First-principles data

DFT-r2SCAN predicts that NbTe4 (niobium tetratelluride) (No. 124) (ε_[001] = +2.25%, uniaxial) has a strain-induced change in total energy of 3.956 meV per atom and a uniaxial stress (+ tensile, − compressive) of 1.883 GPa.

r2SCAN+rVV10 gives HfSe6V2 (No. 12) a ρ of 6.281 g/cc, a mean nearest-neighbour distance of 2.516 Å, an a-axis lattice constant of 13.82 Å, a cell length b of 3.520 Å, a c-axis length of 8.660 Å and an angle between the a and c axes of the conventional cell of 108.8 degrees.